Simulation summary

HSE06 hybrid DFT gives a substitutional Os impurity at the Al site (OsAl) in wurtzite aluminum nitride in P63mc (charge +3, spin 1, about C3v symmetry, nucleus: N with 4 Al at 1.87 to 1.98 Å, 2.91 Å from the atom with the most spin) a p-orbital spin population in the atom's PAW sphere of -0.006 electrons.
HSE06 hybrid DFT predicts that the Sc-La pair (ScHf–LaHf) in m-hafnia (charge -1, spin 1/2, about C1 symmetry, nucleus: Hf with 7 O at 2.05 to 2.22 Å, 3.05 Å from the atom with the most spin) (remark: this charge is never the stable one; the isotropic part lacks core polarization) has a ¹⁷⁷Hf HFC principal value Aii (lowest in magnitude) of -7.76 MHz, an intermediate-magnitude principal value of the ¹⁷⁷Hf hyperfine tensor of -7.99 MHz and a largest-magnitude principal value of the ¹⁷⁷Hf hyperfine tensor of -9.06 MHz.
r2SCAN+rVV10 predicts that a single adatom of Fe at a step of type A (square microfacet) on Zn(0001) (remark: this method missed its lab check on barriers; the adatom is metastable, as it's lower once it enters or rearranges the surface; it may sink or react before it hops) has an Ed for hopping along the lower side of the step edge of 0.104 eV, an excess energy of the hop-down transition state over the terrace-hop transition state of 0.160 eV and an ES barrier for descent by exchange, E_saddle(step) − E_saddle(terrace) of 0.009 eV.
PBE0-D3(BJ) on r2SCAN+rVV10 geometries predicts that the reaction Si-O + HCl → Si-Cl + H-O of one molecule with one Si-O bond in non-crystalline Al2SiO5 (for one representative 1.61 Å Si–O bond, attacked Si coordinated by 4 O, leaving O by 2 Si, Si–O–Si angle 144°) (remark: barely checked against measurements; a learned potential made the glass; other bonds change too; probably about 0.2 eV too low, to judge by coupled cluster on molecules; the search is unsure in glasses with a metal; includes a lasting rearrangement of the glass) has an energy of the activated complex relative to the free gas and the bare glass of 2.40 eV.